DFT results

According to r2SCAN meta-GGA, CaAu4Ga2 (space group I4/mmm) has a (ρλ)_max (worst transport axis) of 17.9 ×10⁻¹⁶ Ω m².

At the r2SCAN meta-GGA level, MgHfZr2N (space group P4/mmm) shows a (ρλ)_max (worst transport axis) of 16.1 ×10⁻¹⁶ Ω m².